Calculations on Ni3P4PdTi2Zr in #6 with optPBE-vdW (remark: doubtful: it includes the strain energy of another functional's geometry) yield an energy of mixing from Zr3PdNi3P4 and Ti3PdNi3P4 in the Pm structure of 13.75 meV/atom.